1. ScZrCS [P-6m2, #187]: r²SCAN resistivity times mean free path along worst axis 79.8 ×10⁻¹⁶ Ω m²
2. PtCuAl [Fdd2, #43]: r²SCAN resistivity times mean free path along worst axis 34.1 ×10⁻¹⁶ Ω m²
3. Ba3Pt7Cu2 [R-3m, #166]: r²SCAN resistivity times mean free path along worst axis 51.8 ×10⁻¹⁶ Ω m²
4. Ta2WZn [P4/mmm, #123]: r²SCAN resistivity times mean free path along worst axis 25.1 ×10⁻¹⁶ Ω m²
5. Au4GeBi5 [C2/m, #12]: r²SCAN+rVV10 resistivity times mean free path along worst axis 19.7 ×10⁻¹⁶ Ω m²
6. Ti2Ir3Zn [P4/mmm, #123]: r²SCAN resistivity times mean free path along worst axis 14.4 ×10⁻¹⁶ Ω m²
7. Sc2FeB6 [Pbam, #55]: r²SCAN resistivity times mean free path along worst axis 63.1 ×10⁻¹⁶ Ω m²
8. In3SnSe4 [I4/mmm, #139]: r²SCAN+rVV10 resistivity times mean free path along worst axis 18.7 ×10⁻¹⁶ Ω m²